PBE+rVV10L run on HfNb2N3 (P-3m1), with the lattice vectors of HfZr2N3 finished: N(E) within ~0.2 eV of EF = 0.479 states/eV per atom
PBE+U run on BiSbV2O8 (Imm2) finished: cell volume per atom = 12.4 Å3/atom
SevenNet-l3i5 (machine-learned potential) run on PdTaNbS6, nanosheet finished: enthalpy of formation = -0.82 eV per atom
PBEsol run on ordered PtGe0.5Si0.5 (Pmc2_1), +1.12% shear, axes [001] and [100] finished: N(E) within ~0.2 eV of EF = 0.233 states/eV per atom, strain energy = 0.363 meV per atom, shearing stress (τ) = 0.671 GPa
PBEsol run on GaAlNP (Pmm2), uniaxially strained by +0.75% along [100] finished: maximum distance from Al to its first-shell neighbors = 1.966 Å, mean transverse strain ε_trans = -0.228 %
optB88-vdW run on monoclinic strontium acetylide, uniaxially strained by -3% along [001] finished: σ_uniaxial (tensile > 0) = -0.685 GPa
PBE run on InGaAlSb3 (P3m1) (remark: doubtful) finished: G_VRH = 23.74 GPa, aggregate Young's modulus Y (VRH) = 60.17 GPa, elastic stiffness coefficient c11 = 76.36 GPa, elastic stiffness coefficient c12 = 29.59 GPa, elastic stiffness coefficient c13 = 22.00 GPa, elastic stiffness coefficient c33 = 87.71 GPa
LAK run on rock salt yttrium monosulphide (Fm-3m) finished: N(E) within ~0.2 eV of EF = 0.463 states/eV per atom, avg. Fermi velocity vF = 8.641 10⁵ m/s
SevenNet-l3i5 (machine-learned potential) run on Sr5Zn4Al (P4/mmm) finished: G_VRH = 13.01 GPa, aggregate Young's modulus Y (VRH) = 33.15 GPa, elastic stiffness coefficient c11 = 36.57 GPa, elastic stiffness coefficient c12 = 17.61 GPa, elastic stiffness coefficient c13 = 18.49 GPa, elastic stiffness coefficient c33 = 38.15 GPa
GFN1-xTB (tight binding) run on Ge3C (P-4m2) finished: G_VRH = 46.55 GPa, aggregate Young's modulus Y (VRH) = 120.1 GPa, elastic stiffness coefficient c11 = 162.6 GPa, elastic stiffness coefficient c12 = 57.94 GPa, elastic stiffness coefficient c13 = 66.90 GPa, elastic stiffness coefficient c33 = 151.9 GPa
r2SCAN run on SnWO5 (I4mm) (remark: doubtful: it includes the strain energy of another functional's geometry) finished: enthalpy of formation = -1.85 eV per atom
SevenNet-0 (machine-learned potential) run on rock salt scandium monophosphide (Fm-3m) finished: vL (polycrystal) = 6.808 km s⁻¹, transverse acoustic velocity vT in polycrystalline form = 3.764 km s⁻¹, Debye temperature from elastic constants = 469.3 K
PBE run on ordered Hf0.5Zr0.5N (Pmmn), (001) biaxial strain, ε = -1% finished: cell volume per atom = 11.7 Å3/atom
PBEsol run on WTe2 (tungsten(IV) telluride), nanosheet finished: ionization energy = 4.75 eV
PBE0 run on AlB3N4 (P-6m2) finished: calculated Eg = 4.39 eV
PW91 run on In2B3PSb4 (R3m) finished: cell volume per atom = 22.8 Å3/atom
PET-OMat-S (machine-learned potential) run on zinc-blende AlP (F-43m), +1.6% biaxial strain in the (001) plane, other dimensions held finished: strain energy = 6.002 meV per atom, mean biaxial stress (tension positive) = 2.794 GPa
rVV10 run on Ni11Ge2Te4 (P4mm), at 8 GPa finished: volume change = -7.884 %
PBE run on α-TeO2 (P41212) finished: electron band mass = 0.80 m0
HSE06@PBE run on KLaAu4O8 (I-4), with the lattice vectors of RbLaAu4O8 finished: calculated minimum direct band gap = 3.246 eV
LDA run on HfGeSi4N8 (R3m), (10-10) biaxial strain, ε = -3% finished: electron band mass = 0.40 m0
r2SCAN run on ZrSeTe, sheet, +2% uniaxial strain in its plane, at right angles to a shortest lattice vector finished: calculated Eg = 0.00 eV
PBE run on ordered Ta0.25Nb0.75N (C2), +0.75% shear, axes [100] and [001] (remark: doubtful: the k-points may have missed a band edge, or a crossing of bands) finished: mh* (harmonic average over directions) = 0.809 m0
PBE run on Ti2NbAl5 (Pmm2), (100) biaxial strain, ε = -3% finished: cell volume per atom = 15.6 Å3/atom